Q: What does PET-OMat-S (machine-learned potential) give for Cu$_{2}$S$_{4}$VZn [I$\bar{4}$2m]?
A: The formation energy from the elements is -0.57 eV/atom.

Q: What does WC give for Ag2HgSiS2Te2 [Aem2] (remark: doubtful: it includes the strain energy of another functional's geometry)?
A: The formation energy from the elements is -0.17 eV/atom.

Task: estimate the PBEsol result for Pb$_{2}$SnTe$_{5}$Zn$_{2}$ [R3m].
Answer: formation energy from the elements -0.24 eV/atom

Task: estimate the LDA result for AgAuIn$_{5}$Ni$_{5}$ [Cm] (remark: doubtful: it includes the strain energy of another functional's geometry).
Answer: formation energy from the elements -0.07 eV/atom

Q: What does GAM give for As$_{2}$La$_{2}$O$_{2}$TiZn [P$\bar{4}$m2]?
A: The formation energy from the elements is -1.53 eV/atom.

Task: estimate the LDA result for BaO$_{6}$SnZr$_{2}$ [Amm2] (remark: doubtful: it includes the strain energy of another functional's geometry).
Answer: formation energy from the elements -3.21 eV/atom

Task: estimate the PBEsol result for CuAsTe3 [Cmc21].
Answer: formation energy from the elements 0.04 eV/atom

Q: What does r2SCAN give for Ca$_{2}$CdI$_{2}$O$_{2}$ [C2/m]?
A: The formation energy from the elements is -2.15 eV/atom.

Q: What does PBEsol+D3 give for CdGePSb [I212121] (remark: doubtful: it includes the strain energy of another functional's geometry)?
A: The formation energy from the elements is 0.06 eV/atom.

Task: estimate the SevenNet-l3i5 (machine-learned potential) result for C$_{3}$Cr$_{2}$La$_{2}$ [C2/m].
Answer: formation energy from the elements -0.31 eV/atom

Q: What does r2SCAN give for Zr2Co2Ag [P4/mbm]?
A: The formation energy from the elements is -0.13 eV/atom.

Task: estimate the SCAN+rVV10 result for AuInNi [Imma] (remark: doubtful: it includes the strain energy of another functional's geometry).
Answer: formation energy from the elements -0.18 eV/atom